1. quadruple perovskite YCu3Cr4O12: r2SCAN+U incompressibility 235 GPa
2. monoclinic Na2ZnSnO4 in Pc, monoclinic: r2SCAN+rVV10 incompressibility 69 GPa
3. monoclinic La4B2N5 in C2/m, monoclinic: DFT-r2SCAN incompressibility 138 GPa
4. triclinic Zn2V4O9 in P-1, triclinic: r2SCAN+U incompressibility 203 GPa
5. triclinic AgGe2Te3 in P-1, triclinic: r2SCAN+rVV10 incompressibility 28 GPa
6. triclinic Mg2VWO6 in P1, triclinic: r2SCAN+U incompressibility 189 GPa
7. rhombohedral AgAsSe2 in R-3m, rhombohedral: r2SCAN+rVV10 incompressibility 76 GPa
8. alpha-vanadium(V) oxide: DFT-r2SCAN incompressibility 65 GPa [experimental value: bulk modulus = 50 GPa]